| Crystal | Symmetry | Theory | net magnetic moment μ [μB per atom] |
|---|---|---|---|
| ZnAlAsSe | R3m | HSE | 0.00 |